Within rev-vdW-DF2, the band of the N-H stretch of hydrogen-bonded NH2 bonded to Mo (one mode per cell) at the reacting site after the step O-MoOCl3* + NH3 → O-MoOCl2(NH2)* + HCl (earlier: MoOCl4 binds at O-H and loses Cl as HCl) on α-cristobalite SiO2(101) with 4.9 single silanols per nm² (1.6 nm² cell) (remark: not checked against measurements; the product may have lower forms) is found to have an infrared intensity (per cell, field normal to the surface) of 67 km/mol.